Q: What does DFT-r2SCAN give for Sr5Ge2Po2 [Cmce]?
A: The formation energy is -1.18 eV/atom.

As measured, YI3 (R-3) has a formation enthalpy of -573.2 kJ/mol.
Task: estimate the r²SCAN+rVV10 result for YI3 [R-3] (nonmagnetic calculation).
Answer: formation energy -1.62 eV/atom

Q: What does DFT-r2SCAN give for TaHf5Rb2N9 [Cm]?
A: The formation energy is -1.57 eV/atom.

Task: estimate the DFT-r2SCAN result for TiBeCuKSe3S [Ama2].
Answer: formation energy -1.10 eV/atom